compound & space group & system & method & remark & result \\
\hline
β-gallium sesquioxide & C2/m, no. 12 & C$_{O}$-Si$_{Ga}$ pair, charge 0, at a 3-fold site of O and a 4-fold site of Ga, C1 symmetry & RPBE at r2SCAN's lattice & - & ⟨d(Si–O)⟩ over 3 O neighbors of the defect Si 1.681 angstrom; C-Si bond distance at the defect site 1.770 angstrom \\
ordered GeSe$_{0.25}$S$_{0.75}$ & P-1, no. 2 & point defect C$_{i}$, an ordered alloy & r2SCAN+rVV10 & the spin is unsure; a lower state may be missing & number of unpaired electrons in the +2 charge state 0.0; number of unpaired electrons in the +1 charge state 1; number of unpaired electrons in the 0 charge state 0.0; number of unpaired electrons in the -1 charge state 1; number of unpaired electrons in the -2 charge state 0.0; on-site magnetic moment of C in the +1 charge state, integrated over the PAW sphere 0.14 μ_B \\
a free-standing (001) film of 6 cation layers cut from polar orthorhombic (Pca21) ZrO2 & - & polar axis c, 1×2 cell, with 2 × (OH⁻ added on the positive face and H⁺ added on the negative face), doped with 2 Ga for Zr and 1 O vacancy per 53 Å² cell, dopants in the outermost cation layer at the polarization's positive face & one-shot HSE06 on r2SCAN+rVV10 orbitals and geometries & not checked against measurements; includes a lasting rearrangement of the host & solution energy per Ga, taking up β-Ga$_{2}$O$_{3}$ and giving off monoclinic ZrO$_{2}$ 0.169 eV per Ga \\
elementary step SiH$_{2}$Cl$_{2}$* → SiH$_{2}$Cl* + Cl* on TaSi$_{2}$(10-12) (Si termination) with CH$_{3}$ pre-adsorbed at 7.9 per nm² & - & 1.53 nm² cell & rev-vdW-DF2 & this method missed its lab check on clean surfaces' barriers; the surface itself rearranges; the layer has a lower arrangement that the search missed; the layer rearranges into a higher form than its reference, and a lower one may exist; the barrier may be far too high, as the top wasn't joined to the reactant; no saddle, as the path falls straight to the products; further bonds break past the saddle & proposed-path E$_{max}$ relative to infinitely separated product adsorbates 3.07 eV \\
reaction 2 [RuF5]2(g) + 16 SiH3Cl(g) → Ru4Si3(s) + 5 SiF4(g) + 8 SiCl2(g) + 24 H2(g) & - & - & optB88-vdW//rev-vdW-DF2 & this method missed its lab check, putting depositions too far uphill & ΔE$_{el}$ for the reaction -31.92 eV \\
amorphous In-Zn-O with In:Zn = 1:2 & - & O atom (bonded to 1 In and 3 Zn; 3.60 Å from the defect) at an O vacancy with one H 4.2 Å away (charge -1; as H on metal; the missing O was bonded to 2 In and 2 Zn; the metals nearest to the vacant site are In at 1.6 Å, Zn at 2.0 Å, Zn at 2.5 Å, In at 3.1 Å and Zn at 3.3 Å) & HSE06 on r2SCAN geometries & such values missed their lab check; a learned potential made the glass; it may ionize in a larger cell; metals trap two of the electrons, and in HSE06 such forms are almost never as stable as charge +1; the sign means little, as η is near 1 & ¹⁷O quadrupole coupling constant (C_Q) 2.71 MHz \\
Zn$_{2}$SnO$_{4}$ (P$_{4122}$) with Ge/(Ge+Zn) = 3.12% (7.7×10²⁰ cm⁻³) & - & periodic array of neutral dopants, site beside 6 O, at the undoped r2SCAN lattice, site symmetry 2, no spin-orbit coupling & LAK on r2SCAN geometries & not checked against measurements; another form is close in energy, and other methods may prefer it & change in VBM energy due to doping, with the host atom cores as reference -0.027 eV; Bloch character retained by the valence band edge 90 %; Ge character of the VBM 0.0 %; change in CBM energy due to doping, with the host atom cores as reference -0.160 eV; Bloch spectral weight of the CB edge 97 %; percentage contribution of germanium to the conduction band minimum (CBM) 2.5 % \\
Ru(0001) (clean) & - & band of the antisymmetric C-H stretch of CH3 bonded to C (4 modes per cell) at the reacting site after the step ZnEt2 → ZnEt* + Et*, 1.0 nm² cell & rev-vdW-DF2 & not checked against measurements; the product may have lower forms & I$_{IR}$ per cell (E ⊥ surface) 19 km/mol \\
amorphous In-Ga-Zn-O (In:Ga:Zn = 1:3:6) & - & O atom (neighbours Ga at 1.88 Å (which has 4 O), Zn at 1.97 Å (4 O), Zn at 2.04 Å (3 O), In at 2.13 Å (5 O); 2.62 Å from the defect) at an O vacancy holding one H (charge +1; as H on metal; the missing O was bonded to 1 Ga and 3 Zn; nearest metals Zn at 1.8 Å, Zn at 1.8 Å, Zn at 2.7 Å, Zn at 2.9 Å and Ga at 2.9 Å) & r2SCAN meta-GGA & such values missed their lab check; a learned potential made the glass; includes a lasting rearrangement of the glass & ¹⁷O quadrupole coupling constant (C_Q) 2.02 MHz; asymmetry parameter of the nuclear quadrupole interaction 0.48 \\
titanium disilicide (TiSi$_{2}$) & Cmcm, no. 63 & point defect Sb$_{Ti}$ & optB86b-vdW on r2SCAN geometries & not checked against measurements & solution energy of Sb relative to bulk Sb and bulk Ti 6.16 eV \\
unmodified aluminum (111) & - & ordered monolayer of the phosphonic acid C18H39O3P (R-PO(OH)2 → RPO3H* + ½ H2, R = octadecyl), 4.84 molecules per nm², 1 per cell & BEEF-vdW on rev-vdW-DF2 geometries & not checked against measurements; a thicker slab binds a little more weakly & monolayer formation energy per molecule from the uncoated substrate and the vapor (negative values favorable) -3.08 eV \\
Ta(CH$_{3}$)$_{3}$Cl$_{2}$(ads) → Ta(CH$_{3}$)$_{3}$Cl(ads) + Cl(ads) on Al$_{3}$Ta(110) (Al termination, Al precoverage 17.2 nm⁻²) & - & 1.4 nm² cell & rev-vdW-DF2 & this method missed its lab check on clean surfaces' barriers & E$_{a}$ from the adsorbed reactant 0.32 eV; transition-state energy referenced to the vapour-phase reactant -0.18 eV \\
surface step Al(CH$_{3}$)$_{2}$ClI* + Cu* → Al(CH$_{3}$)ClI* + Cu(CH$_{3}$)* on the Al/Cu-terminated (001) surface of η2-CuAl, indexed with axes b < c < a & - & - & harmonic transition-state theory on r2SCAN+rVV10//rev-vdW-DF2 & the same calculation in rev-vdW-DF2 missed its lab check on barriers & log10 of the forward rate constant in s⁻¹ at 200 °C, per site at unit coverages 2.2; log10 of the forward rate constant in s⁻¹ at 300 °C, per site at unit coverages 4.0; log10 of the forward rate constant in s⁻¹ at 400 °C, per site at unit coverages 5.2; log10 of the reverse reaction rate per site in s⁻¹ at unit coverages and 300 °C -3.5 \\
amorphous In-Zn-O with In:Zn = 5:1 & - & O atom (bonded to 3 In and 1 Zn; 3.21 Å from the defect) at an O vacancy with one H 2.1 Å away (charge -1; as H on metal; the missing O was bonded to 3 In; the metals nearest to the vacant site are In at 1.7 Å, In at 1.8 Å, In at 2.2 Å, In at 3.6 Å and In at 3.9 Å) & r2SCAN meta-GGA & such values missed their lab check; a learned potential made the glass; the structure isn't a minimum in HSE06; metals trap two of the electrons, and in HSE06 such forms are almost never as stable as charge +1 & ¹⁷O quadrupole coupling constant (C_Q) 1.69 MHz; asymmetry parameter of the nuclear quadrupole interaction 0.79 \\
HfSiO4 & I41/amd & Si on Hf's site next to Ti on Hf's site, in its lowest form at each charge & HSE06 hybrid DFT & the supercell may bias an open shell's anisotropy; not checked against measurements & strain derivative of the defect formation energy, dE_f/dε, for biaxial tension in the (001) plane, q = +1, E$_{F}$ at the VBM 461 meV/%; strain derivative of the defect formation energy for uniaxial stress along [100] (tensile strain positive), charge state +1, E$_{F}$ at the VBM, minimum over defect orientations 204 meV/%; max. dE_f/dε over orientations (uniaxial stress ∥ [100], tensile ε > 0, q = +1, E$_{F}$ = E$_{VBM}$) 235 meV/% \\
tin-doped GaP (F-43m) with a dopant concentration of 7.7×10²⁰ atoms/cm³ (3.12% of the gallium replaced) & - & periodic array of neutral dopants, at the undoped r2SCAN lattice, no spin-orbit coupling & HSE06 on r2SCAN geometries & this method missed its lab check; the sampled k-points may miss some valleys & optical effective mass of the undoped host with the same number of electrons added in a jellium background 0.418 m0; unscreened ħω_p (undoped host, same electron count, jellium background) 1.60 eV \\
dimerized Si(100) (2×1) with a single F chemisorbed on every dimer atom & - & one impact of a neutral 25 eV H atom, incident along the normal, aimed at a point 0.1 Å from the highest Si atom, on a line that passes 0.59 Å from F 1.5 Å above the top and 0.10 Å from Si at the top, slab at 0 K, at the moment of the greatest force on the projectile & RPBE on r2SCAN geometries & not checked against measurements; the pseudopotentials make the closest collision's repulsion too low; one trajectory, not a mean & PE vs. resting slab + distant projectile 18.84 eV \\
the gas-phase reaction MoCp2 + Si(OH)2(OSiH3)2 → MoH(OSi(OH)(OSiH3)2)Cp2 & - & second reactant: a molecular model of a geminal silanol; surface modeled: silica & ωB97X-D3(BJ) & - & activation entropy at 298 K and 1 bar relative to the separated reactants on the singlet surface -224.8 J/(mol K); zero-point energy of the singlet transition state relative to the separated reactants 0.7 kJ/mol \\
V_O + H near the interface of a-La$_{2}$O$_{3}$ on a-HfO$_{2}$ & - & 0.5 Å into the amorphous HfO2 from interface 1 & HSE06 hybrid DFT & one site in one model; the passivant doesn't stay bonded at the defect & net spin moment, q = +2 1 μ_B; d(H–O), shortest bond of the H atom, q = +2 0.992 angstrom; IAO charge of the H atom, charge state +2 0.32 e; largest Hirshfeld atomic magnetic moment, on Hf, in charge state +2 0.41 μ_B \\
wurtzite-structured Al$_{0.67}$Sc$_{0.33}$N(0001) thin film with ruthenium (0001) top and bottom electrodes shorted together & - & 8 cation planes thick, ordered alloy with zigzag chains of the rarer cation, hcp Ru strained to fit the film, abrupt single-domain model, with 1/3 N added for each outermost cation at its top interface, polarized away from the top interface & TASK on r2SCAN+rVV10 geometries & the same calculation in HSE06 missed its lab check & E$_{C}$ − E$_{F}$ at the interface that the polarisation points away from 2.48 eV; Φ$_{n}$ (P pointing toward the interface) 2.10 eV; hole barrier height for polarization directed away from the interface 1.40 eV; hole Schottky barrier height with polarization pointing toward the interface 1.78 eV \\
α-cristobalite SiO$_{2}$(101) slab with 4.9 single Si–OH groups per square nanometer of surface & - & reaction Si-O-H* + SiMe3(NMe2) → Si-O-SiMe3* + HNMe2 (next cycle's ligand exchange; following O-H* + SiCl4 → O-SiCl3* + HCl and then O-SiCl3* + H2O → O-SiCl2(OH)* + HCl and then O-SiCl2(OH)* + H2O → O-SiCl(OH)2* + HCl and then O-SiCl(OH)2* + H2O → O-Si(OH)3* + HCl; the grafted Si is bonded to one O of the surface), 1.63 nm² cell & RPBE//r2SCAN+rVV10 & not checked against measurements & adsorption energy prior to reaction (negative values indicate binding) -0.03 eV; overall reaction energy ΔE (isolated reactants → isolated products) -0.54 eV; reaction energy from separated reactants to separated products at the most favorable site found -0.57 eV; ΔE$_{rxn}$ from separated reactants to products still adsorbed on the surface -0.36 eV; desorption energy E$_{des}$ of the gaseous product -0.18 eV \\
gaseous InMe(NEtMe) & - & name: (ethylmethylamido)(methyl)indium & binary-encounter-Bethe (BEB) theory on G0W0 levels//ωB97X-D3(BJ) & not checked against measurements & total ionisation cross section σ$_{ion}$ for 50 eV electrons 19.2 Å²; total ionisation cross section σ$_{ion}$ for 70 eV electrons 20.1 Å²; total ionisation cross section σ$_{ion}$ for 100 eV electrons 19.5 Å²; total ionisation cross section σ$_{ion}$ for 200 eV electrons 15.5 Å²; total ionisation cross section σ$_{ion}$ for 500 eV electrons 9.17 Å²; total ionisation cross section σ$_{ion}$ for 1000 eV electrons 5.59 Å² \\
amorphous In-Ga-Zn oxide (In:Ga:Zn = 1:2:1) & - & Zn atom (neighbours O at 1.87, 1.93 and 1.93 Å; nearest metal Ga at 3.13 Å; 2.02 Å from the defect) at an O vacancy with two H 2.4 and 2.7 Å away (charge +1; as H2; the missing O was bonded to 1 In, 1 Ga and 1 Zn; the metals nearest to the vacant site are Ga at 2.0 Å, Zn at 2.0 Å, In at 2.9 Å, Ga at 3.1 Å and Ga at 3.2 Å) & r2SCAN meta-GGA & a learned potential made the glass; this form is never the stable one in HSE06 & l = 0 component of the spin population in the atom's PAW augmentation sphere 0.018 electrons; p-orbital spin population in the atom's PAW sphere 0.027 electrons; local d spin magnetization in the PAW sphere 0.012 electrons \\
aluminium nitride (AlN) & - & Ga$_{Al}$-H$_{i}$ pair, charge 0, spin 1/2, about Cs symmetry, nucleus: Al with 4 N at 1.88 to 1.90 Å, 3.97 Å from the atom with the most spin & HSE06 hybrid DFT & this charge is never the stable one & ²⁷Al C$_{Q}$ 1.81 MHz; nuclear quadrupole coupling asymmetry η 0.23; atomic spin population (Voronoi partitioning) 0.011 electrons; local s-channel spin population (PAW-sphere projection) 0.003 electrons; p-orbital spin population in the atom's PAW sphere 0.006 electrons; d-projected spin magnetization within the atom's PAW sphere 0.002 electrons \\
rutile germanium(IV) oxide & P4$_{2}$/mnm, no. 136 & point defect Cd$_{Ge}$, in its lowest form at each charge & r2SCAN meta-GGA & not checked against measurements & charge-state -2 relaxation volume, Fermi level pinned to the valence band edge 16.2 Å^3; relaxation volume for q = -2, E$_{F}$ at the CBM -0.3 Å^3; strain derivative of the defect formation energy, dE_f/dε, for biaxial tension in the (001) plane, q = -2, E$_{F}$ at the VBM -278 meV/%; strain coefficient of the formation energy for uniaxial stress along [100], tension positive, charge state q = -2, E$_{F}$ = VBM -73 meV/% \\
P21/c HfO$_{2}$ with 6.25% of the cations replaced by Ca and 6.25% by W & - & stress-free, one quasi-random Hf28Ca2W2O64 cell & r2SCAN+rVV10 & - & mean Z* of Ca 2.55 e; mean Z* of Hf 5.17 e; mean Z* of W 6.76 e; mean Z* of O -2.55 e \\
amorphous In-Ga-O with In:Ga = 1:5 & - & In atom (bonded to 6 O; 3.77 Å from the defect) at an O vacancy holding one H (charge -1; as H on metal; the missing O was bonded to 1 In and 2 Ga; nearest metals In at 1.8 Å, Ga at 2.0 Å, Ga at 2.2 Å, Ga at 3.3 Å and Ga at 3.5 Å) & r2SCAN meta-GGA & such values missed their lab check, which had only other elements; a learned potential made the glass; metals trap two of the electrons, and in HSE06 such forms are almost never as stable as charge +1 & ¹¹⁵In NQCC (C_Q) -184 MHz; asymmetry parameter of the nuclear quadrupole interaction 0.77 \\
the reaction Al(CH3)3* → Al(CH3)2* + CH3* on Al/Sc-terminated Al3Sc(111) precovered with 7.7 Br per nm² & - & 1.16 nm² cell & rev-vdW-DF2 & - & Al-C separation at the saddle point for the dissociating bond 2.43 angstrom; absolute value of the transition-state imaginary frequency, frozen slab 68 cm^-1; net Bader charge of the adsorbate at the transition state -0.23 e; zero-point energy correction to the forward activation energy 0.05 eV \\
Si vacancy near the interface between SiO$_{2}$ and relaxed Si$_{0.5}$Ge$_{0.5}$(001) & - & 8.9 Å into the Si0.5Ge0.5 from interface 2, at a site bonded to 2 Ge + 2 Si & HISS & one site in one model; a nearby site is lower; a lower state of another sort isn't counted; not converged with the cell's size; the same calculation in HSE06 missed its lab check & effective correlation energy U for defect charge q = -2 0.48 eV \\
a single Zn adatom at an A step (with a square microfacet) of Rh(111) & - & - & transition-state theory on r2SCAN+rVV10 with PBEsol's prefactor & this method missed its lab check on barriers; the slab's magnetism may be an artefact & rate constant k(25 °C) per path for terrace hops 2.6e+10 s⁻¹; rate constant k(100 °C) per path for terrace hops 6.2e+10 s⁻¹ \\
amorphous In-Zn oxide (In:Zn = 1:5) & - & O atom (bonded to 1 In and 3 Zn at 1.94 to 2.12 Å), defect-free, quenched sample 6 & HSE06 on r2SCAN geometries & such values missed their lab check; a learned potential made the glass & ¹⁷O quadrupole coupling constant (C_Q) 2.23 MHz \\
elementary step SiH$_{3}$CH$_{3}$* → SiH$_{2}$CH$_{3}$* + H* on NbSi$_{2}$(10-12) (Si termination) with CH$_{3}$ pre-adsorbed at 7.8 per nm² & - & 1.53 nm² cell & rev-vdW-DF2 & not checked against measurements; the surface itself rearranges; the layer rearranges into a higher form than its reference, and a lower one may exist; an adsorbed state may be short-lived; may include a further rebuilding of the surface & reaction energy relative to isolated adsorbed species, without coadsorbate interactions -0.28 eV \\